Calculated properties

Within PBEsol ΔSCF on r²SCAN+rVV10 geometries, an N atom (bonded to 3 H, and to Zn of the surface; donating 2 H bonds to O) of intact adsorbed NH3 on hydroxylated wurtzite ZnO(0001) surface with 5.6 OH per nm² in bridge sites (surface coverage 0.92 nm⁻²) (remark: not checked against measurements; the slab has an unscreened polarization field; a bond of the surface opens) is found to have a N 1s XPS peak shift in binding energy, referenced to N with 3 bonded H neighbours in NH3 vapour of -2.85 eV.
The reaction 1/2 Br2(g) → Br(surface) on initially bare Ir(100), after adsorbing 3.4 Br per nm² (1.18 nm² cell) was studied in rev-vdW-DF2//r²SCAN+rVV10 (remark: r2SCAN+rVV10 missed its lab check), where its mean reaction energy between zero coverage and this coverage equals -2.01 eV and its incremental reaction energy, averaged from 0.9 per nm² up to this coverage equals -2.00 eV.
Within RPBE on r²SCAN+rVV10 geometries, the short-circuited VN(111)/wz-GaN(0001)/VN(111) heterostructure with each electrode terminated by its N plane (sharp-interface monodomain model, 8 cation planes, VN (NaCl prototype, Fm-3m) strained to the film's in-plane cell) (remark: the same calculation in HSE06 missed its lab check; an electrode reconstructed; sensitive to spin; in GaN, electron barriers came out too high and hole barriers too low) is found to have a Schottky barrier for electrons ΦBn (P away from the contact) of 0.70 eV, an electron Schottky barrier height with polarization pointing toward the interface of 0.95 eV, a depth of the valence-band maximum below the electrode Fermi level (P away from the interface) of 1.33 eV and a p-type SBH (polarization into the interface) of 1.07 eV.
The Sb primary knock-on atom (PKA) in AlSb (F-43m) (24.8 eV transferred to an atom coordinated to 4 Al, single event, 144 atoms per cell, 0 K, initial momentum along [-0.08 -1 -0.75], 33° off the direction to a bonded atom, Sb lying 4.3 Å downrange at a lateral offset of 0.7 Å) was studied in r²SCAN molecular dynamics, where its t(E_pot,max) equals 231.4 fs, its distance of the primary knock-on atom (PKA) from its initial position when the potential energy is highest equals 3.31 Å, its minimum Al–Al pair separation r_min attained in the simulation box equals 2.09 Å, its closest approach between any aluminum atom and any antimony atom in the cell equals 2.06 Å and its minimum Sb–Sb pair separation r_min attained in the simulation box equals 2.09 Å.
Within r²SCAN+rVV10, an O atom (in CH3O; bonded to C, and to 3 W of the surface) of the adsorbed product of the step MeOH → OMe* + H* (MeOH dissociates at a bond to H) on W(110), with half a layer of O in threefold hollows (2×1) (coverage 0.88 per nm²) (remark: the product may have lower forms) is found to have an O-C bond distance of 1.45 Å, a minimum O–W bond distance to the substrate of 2.08 Å, a length of the longest bond from oxygen to surface tungsten of 2.25 Å and a height z (z = 0 at the top heavy atom of the adsorbate-free surface) of 0.3 Å.
a 6-atom Zn cluster on Cu(100) (lowest form found, unreacted with the surface) was studied in RPBE (remark: the same calculation in r2SCAN+rVV10 missed its lab check; a larger cell may hold a lower, longer shape), where its cluster binding energy per atom vs. separated adatoms on the surface (positive = bound) equals 0.07 eV, its energy cost of splitting off one atom as an isolated adatom equals 0.06 eV, its energy per metal atom referenced to the bulk phase of the metal equals -0.17 eV, its mean adsorption energy per atom relative to free atoms (positive = exothermic) equals 0.91 eV, its energy to split into supported clusters of 4 and 2 atoms equals 0.10 eV and its energy to split into supported clusters of 3 and 3 atoms equals 0.07 eV.
the gas-phase ligand-exchange reaction Co(CH2CHCH2)(CO)3 + Al(C2H5)3 → Co(C2H5)(CO)3 + Al(CH2CHCH2)(C2H5)2 was studied in PBE0-D3(BJ)//ωB97X-D3(BJ) (remark: not checked against measurements; a lower saddle may exist), where its enthalpy of the singlet transition state for step 1 of 2 relative to the separated reactants at 298 K equals 52.5 kJ/mol.
An Al atom (in C2H6Al; bonded to 2 C, and to 2 O of the surface) of the adsorbed product of the step O-H* + AlMe3 → O-AlMe2* + CH4 on α-quartz SiO2(0001) with 9.7 geminal silanols per nm² (coverage 0.70 per nm²) was studied in r²SCAN ΔSCF on r²SCAN+rVV10 geometries (remark: not checked against measurements; the product may have lower forms), where its ΔBE(Al 2p3/2) vs. Al bonded to 3 C in AlMe3(g) equals -0.61 eV, its ΔBE_initial(Al 2p3/2) vs. Al bonded to 3 C in gas-phase AlMe3 equals 0.15 eV and its screening contribution to the Al 2p3/2 binding-energy shift relative to gas-phase TMA (Al bonded to 3 C) equals -0.76 eV.
the Mg_Si defect 0.4 Å beneath the Sc-terminated (010) surface of ScSi (cell axes ordered c < a < b) was studied in rev-vdW-DF2 (remark: this method missed its lab check on pure metals), where its substitution energy E_sub (Mg on the Si site, elemental solid reference states) equals 1.78 eV and its energy change on moving the impurity to this site from an equivalent site 5.4 Å below the surface equals -0.64 eV.
An ordered monolayer of the sulfonic acid C8H18O3S (R-SO3H → RSO3* + H*, R = octyl, H* on a surface anion) on uncoated RuO2(110) substrate (5.1 molecules/nm², 2 per cell) was studied in rev-vdW-DF2 (remark: r2SCAN+rVV10's magnetism here may be an artefact; not every molecule is bonded to the surface; protons moved, so the layer isn't quite the equation's product; without spin, though the layer may be magnetic), where its number of gauche torsions along the tails, Ng equals 0 per cell, its mean number of adsorbate–substrate bonds equals 1 per molecule and its average O(molecule)–Ru(surface) bond distance equals 2.10 Å.
A Ga atom (bonded to 4 O at 1.84 to 1.87 Å) in amorphous In-Ga-O with In:Ga = 2:1 (melt-quench model no. 8, without defects) was studied in DFT (r2SCAN) (remark: such values missed their lab check; a learned potential made the glass), where its C_Q(⁷¹Ga) equals -2.6 MHz and its quadrupolar asymmetry parameter ηQ equals 0.58.
The reaction Sn-O + NH3 → Sn-NH2 + H-O of one molecule with one Sn-O bond in non-crystalline ZnSnO3 (at one representative 2.03 Å Sn–O bond, attacked Sn coordinated by 6 O, leaving O by 1 Zn and 2 Sn at 106° and 128° to that bond) was studied in r²SCAN on r²SCAN+rVV10 geometries (remark: not checked against measurements; a learned potential made the glass; other bonds change too; the search is unsure in glasses with a metal; the energy may include a settling of the glass), where its E(pre-reaction complex) − E(empty glass) − E(free molecule) equals 1.63 eV.
Within rev-vdW-DF2, the reaction CH3C(O)CHC(CH2)O* + O* → CH2C(O)CHC(CH2)O* + OH* on the Rh(100) surface (remark: a lower path, on which other bonds change too, may exist) is found to have a stretched C-H bond length in the TS geometry (bond breaking) of 1.39 Å, a forming H-O bond distance at the TS of 1.21 Å, an imaginary frequency of the transition state (magnitude, rigid slab) of 1135 cm⁻¹, a q_ads(TS), net Bader charge of -1.38 e and a ZPE correction to the forward barrier of -0.11 eV.
Sc on Al's site next to interstitial N in wurtzite AlN (P63mc) (charge 0, spin 1/2, about Cs symmetry, nucleus: Al with 4 N at 1.87 to 1.90 Å, 4.49 Å from the atom with the most spin, mean of 2 alike) was studied in hybrid DFT (HSE06) (remark: the isotropic part lacks core polarization), where its aluminum-27 A-tensor principal value closest to zero equals 10.7 MHz, its intermediate-magnitude principal component of A(²⁷Al) equals 10.9 MHz and its ²⁷Al principal hyperfine constant Aii (largest in magnitude) equals 14.6 MHz.
tetragonal (P42/nmc) Hf0.5Zr0.5O2 with Ho on 18.8% of the cation sites and compensating vacancies on 4.69% of the O sites (stress-free, one quasi-random Hf13Zr13Ho6O61 cell) was studied in r²SCAN+rVV10 (remark: not checked against measurements; the tetragonal cell is distorted, and is tetragonal only on average; nearer to cubic than to tetragonal), where its pseudocubic short-axis length equals 5.125 Å, its intermediate edge length of the pseudocubic cell equals 5.135 Å and its longest pseudocubic lattice parameter equals 5.136 Å.
Nb on the Hf site neighboring La on the Hf site in baddeleyite-type HfO2 (charge +2, spin 1, about C1 symmetry, nucleus: O with 3 Hf at 2.13 to 2.29 Å and 1 O at 2.36 Å, with the most spin) was studied in hybrid DFT (HSE06), where its PAW-sphere p spin population of the atom equals 0.649 electrons.
Within r²SCAN-D4//ωB97X-D3(BJ), the gas-phase oxidative addition Cu(hfac) + H2O → CuH(hfac)(OH) (hfac: hexafluoroacetylacetonate) (remark: the same calculation in ωB97M-V missed its lab check on transition metals' reaction enthalpies; a species has a lower, rearranged form) is found to have a ΔH_rxn at 298 K of 37.3 kJ/mol.
An Au interstitial in ordered GeSe0.25S0.75 (P-1) (atomically ordered alloy) was studied in r²SCAN+rVV10 with HSE06 band edges (remark: a lower state may be missing; spin-orbit coupling matters here, and is left out; less sure for a partly filled d or f shell), where its ε(1+/1-) − Ev equals 1.04 eV and its Ec − ε(1+/1-) equals 0.58 eV.
the gas-phase dissociation PdH(hfac)⁺ (rearranged) → PdH + hfac⁺ (rearranged) (hfac: hexafluoroacetylacetonato) was studied in ωB97M-V//ωB97X-D3(BJ) (remark: not checked against measurements), where its energy change on dissociation at 0 K equals 5.32 eV.
Within harmonic transition-state theory on optB88-vdW//rev-vdW-DF2, the decomposition of SiH2F* into SiHF* and H* over Ni/Si-terminated NiSi(010) (lattice constants ordered b < a < c) (remark: the same calculation in rev-vdW-DF2 missed its lab check on barriers; the saddle has no imaginary mode on a rigid slab; the barrier may be too low, as DFT didn't follow the whole path) is found to have a base-10 logarithm of the per-site reverse rate constant in s⁻¹ at 300 °C and unit coverages of 6.8.
Within G0W0@r²SCAN + r²SCAN+rVV10 relaxation energies, interstitial Co in α-As2Te3 (C2/m) (remark: a lower state may be missing; spin-orbit coupling matters here, and is left out; less sure for a partly filled d or f shell; not converged with the cell's size; not checked against measurements) is found to have an ε(0/1-) − Ev of 0.51 eV.
Within hybrid DFT (HSE06), La on the Al site neighboring C on the Al site in sapphire (Al2O3) (charge +2, spin 1/2, about C1 symmetry, nucleus: La with 11 O at 2.14 to 3.05 Å, part of the defect, 2.14 Å from the atom with the most spin) is found to have a net unpaired spin inside the atomic Voronoi polyhedron of 0.044 electrons, an atomic s spin population ρs (PAW sphere) of 0.004 electrons, a PAW-sphere p spin population of the atom of 0.027 electrons, a Nd↑ − Nd↓ in the atom's PAW sphere of 0.014 electrons and a f-projected spin magnetization within the atom's PAW sphere of 0.005 electrons.
the reactant complex of the gas-phase abstraction Co(tmeda)Cl2 + Cl → Co(CH3N(CH3)CH2CHN(CH3)CH3)Cl2 + HCl (triplet; tmeda: tetramethylethylenediamine) was studied in PBE0-D3(BJ)//ωB97X-D3(BJ) (remark: not checked against measurements), where its ΔH(298 K) relative to separated reactants equals -105.6 kJ/mol.
Hg on the In site in bixbyite In2O3 (Ia-3) (on In bonded to 6 O at 2.19 Å on average, magnetization 0 μB per cell at charge +1 and 1 μB per cell at charge 0) was studied in HSE06 + one-dimensional multiphonon theory (remark: other routes probably dominate; depends on where the coupling is taken; such values missed their lab check badly, and real capture can be far faster), where its direct non-radiative multiphonon capture cross-section for electrons at 300 K, defect initially in charge state +1 equals 1.6e-21 cm², its direct non-radiative multiphonon capture cross-section for electrons at 150 K, defect initially in charge state +1 equals 1.6e-21 cm², its direct non-radiative multiphonon capture cross-section for electrons at 450 K, defect initially in charge state +1 equals 1.8e-21 cm², its electron trapping coefficient at 300 K via direct multiphonon emission, trap charge state +1 prior to capture equals 3.9e-14 cm³/s and its thermal activation energy of σn near 300 K, electron capture at q = +1 equals 0.01 eV.